PBEsol run on BaHfAs2O8 in P-3, trigonal, arsenic-site germanium (Ge_As), 1/6 substitution finished: M_tot per cell = 1 Bohr magnetons, largest on-site spin moment = 0.408 Bohr magnetons
PBEsol run on Cu2Sn3(0001) surface in P63/mmc, hexagonal, d_slab = 6.3 Å finished: γ_surf = 0.80 J/m2
r2SCAN run on L12 TaRh3 in Pm-3m, Cr substituting for Rh, 1 in 24 finished: substitutional energy = 0.90 eV
LDA run on Nb4GeC2Sb in P-6m2, hexagonal finished: DOS within ~0.2 eV of E_F = 0.533 states/eV per atom
r²SCAN+D3(BJ) run on rhombohedral diarsenic tritelluride, tellurium-site niobium (Nb_Te) (6-fold site), 1/21 substitution (remark: doubtful) finished: substitutional energy = 0.90 eV
PBEsol run on CrB-type scandium monosilicide finished: DOS within ~0.2 eV of E_F = 0.521 states/eV per atom, average Fermi velocity = 4.299 10⁵ m/s
SevenNet-l3i5 (machine-learned potential) run on CaAgBi in Pnma, orthorhombic finished: formation energy = -0.55 eV/atom
r²SCAN+rVV10 run on orthorhombic perovskite lanthanum gallium oxide, oxygen-site germanium (Ge_O) (site 1 of 2), 1/24 substitution finished: substitutional energy = 10.17 eV